Calculated properties

ordered Sn₀.₂₅Si₀.₇₅ (P3m1), lattice fixed to that of GeSi₃
functional: LDA
density of states within about 0.2 eV of the Fermi level: 0.108 states/eV per atom

Ni₂InSb (P2₁), under 12 GPa pressure
functional: LDA
density of states within about 0.2 eV of the Fermi level: 0.405 states/eV per atom

Sn2Si (Imma), -0.5% uniaxial strain along [010]
functional: SCAN
density of states within about 0.2 eV of the Fermi level: 0.069 states/eV per atom

NbWTe₄ (P6̄m2), +1% uniaxial deformation along [11̄00]
functional: rev-vdW-DF2
density of states within about 0.2 eV of the Fermi level: 0.578 states/eV per atom
energy relative to the unstrained cell: 0.717 meV/atom
uniaxial stress, positive in tension: 1.005 GPa

Cd₃PAs (P6̄m2)
functional: SCAN
density of states within about 0.2 eV of the Fermi level: 0.042 states/eV per atom

PtNiGeSi (Pm)
functional: LDA
density of states within about 0.2 eV of the Fermi level: 0.253 states/eV per atom

HfSi (Cmmm)
functional: PBE
density of states within about 0.2 eV of the Fermi level: 0.470 states/eV per atom

CoPt3Ni2Si3 (I-4m2)
functional: TPSS
density of states within about 0.2 eV of the Fermi level: 0.725 states/eV per atom
spin polarisation near the Fermi level: -11.66 %
largest spin moment on one atom: 0.588 μB

A15 Mo₃Ga
functional: SCAN
density of states within about 0.2 eV of the Fermi level: 0.461 states/eV per atom

ordered CdSe₀.₂Te₀.₈ (I4/mmm)
functional: PBEsol
density of states within about 0.2 eV of the Fermi level: 0.387 states/eV per atom
shear modulus (Hill average): 23.55 GPa
Young's modulus (Hill average): 62.18 GPa
elastic constant C11: 87.03 GPa
elastic constant C12: 53.25 GPa
elastic constant C13: 35.34 GPa

CrMoN2 (Pmm2)
functional: LAK
density of states within about 0.2 eV of the Fermi level: 0.633 states/eV per atom
mean Fermi velocity: 3.558 10⁵ m/s

VF₂Cl (P4/mmm), under biaxial strain of +1% in the (110) plane
functional: PBE
density of states within about 0.2 eV of the Fermi level: 0.863 states/eV per atom
mean Fermi velocity: 1.631 10⁵ m/s
spin polarisation near the Fermi level: 100 %
largest spin moment on one atom: 1.809 μB
energy relative to the unstrained cell: 1.937 meV/atom
mean in-plane stress, positive in tension: 1.268 GPa

SiCoGe (P6̄2m)
functional: PBEsol
density of states within about 0.2 eV of the Fermi level: 0.706 states/eV per atom

1T-PtSe2 (P-3m1)
functional: r2SCAN+rVV10
remark: doubtful: it relaxed to a cell whose proportions differ from the given one's by over 8%
density of states within about 0.2 eV of the Fermi level: 0.109 states/eV per atom

MnPtNi₆ (P4/mmm), lattice fixed to that of MnFeNi₆
functional: PBEsol
density of states within about 0.2 eV of the Fermi level: 1.589 states/eV per atom
spin polarisation near the Fermi level: -19.10 %
largest spin moment on one atom: 2.874 μB

antifluorite Mg₂Sn (Fm3̄m)
functional: vdW-DF-C09
density of states within about 0.2 eV of the Fermi level: 0.068 states/eV per atom

Gd₃AlGe (Pm3̄m)
functional: revPBE
remark: doubtful
density of states within about 0.2 eV of the Fermi level: 0.856 states/eV per atom
spin polarisation near the Fermi level: -49.19 %

Sn₂Ge₂C (Cm)
functional: r²SCAN
remark: doubtful
density of states within about 0.2 eV of the Fermi level: 0.060 states/eV per atom

Fe₄Co₃Pt (Cmmm)
functional: LDA
density of states within about 0.2 eV of the Fermi level: 1.110 states/eV per atom
spin polarisation near the Fermi level: -71.71 %
largest spin moment on one atom: 2.769 μB

CoCu₃ (Cmmm)
functional: PBEsol
density of states within about 0.2 eV of the Fermi level: 0.691 states/eV per atom
mean Fermi velocity: 3.395 10⁵ m/s
spin polarisation near the Fermi level: -49.10 %
largest spin moment on one atom: 1.342 μB

HfTiNbN₃ (I4mm)
functional: LAK
density of states within about 0.2 eV of the Fermi level: 0.340 states/eV per atom

TaCoNiSi₂ (I4̄m2)
functional: r²SCAN
density of states within about 0.2 eV of the Fermi level: 0.585 states/eV per atom

CoAl (R3̄m)
functional: r²SCAN
density of states within about 0.2 eV of the Fermi level: 0.778 states/eV per atom
mean Fermi velocity: 3.240 10⁵ m/s
spin polarisation near the Fermi level: -63.44 %
largest spin moment on one atom: 1.165 μB

fluorite-type PtSn₂, under biaxial strain of -0.8% in the (001) plane
functional: r²SCAN
density of states within about 0.2 eV of the Fermi level: 0.300 states/eV per atom
mean Fermi velocity: 9.623 10⁵ m/s

ordered TaSe₁.₅S₀.₅, nanosheet
functional: PBE
remark: doubtful
density of states within about 0.2 eV of the Fermi level: 0.441 states/eV per atom

Ti₂W₅ (Fmmm), +2% uniaxial deformation along [100]
functional: BLYP
density of states within about 0.2 eV of the Fermi level: 0.916 states/eV per atom
energy relative to the unstrained cell: 5.375 meV/atom
uniaxial stress, positive in tension: 4.995 GPa

GeSSe (P3̄m1)
functional: PBE+D3(BJ)
density of states within about 0.2 eV of the Fermi level: 0.200 states/eV per atom
shear modulus (Hill average): 20.70 GPa
Young's modulus (Hill average): 52.77 GPa
elastic constant C11: 122.3 GPa
elastic constant C12: 48.55 GPa
elastic constant C13: 15.00 GPa

MoTe₂, nanosheet, uniaxial strain of +6% parallel to the shortest primitive vector, no Poisson relaxation
functional: LDA (VWN)
remark: doubtful
density of states within about 0.2 eV of the Fermi level: 0.173 states/eV per atom

ordered YIn₀.₅Ga₂.₅ (I4/mmm)
functional: PBEsol
remark: doubtful
density of states within about 0.2 eV of the Fermi level: 0.382 states/eV per atom

NaGaSSe, nanosheet
functional: LDA
density of states within about 0.2 eV of the Fermi level: 1.260 states/eV per atom

Ta3W2Pt5 (P4/mmm), -1.5% biaxial strain in the (001) plane
functional: TPSS
density of states within about 0.2 eV of the Fermi level: 0.685 states/eV per atom

δ-TaN (Fm-3m)
functional: WC
density of states within about 0.2 eV of the Fermi level: 0.408 states/eV per atom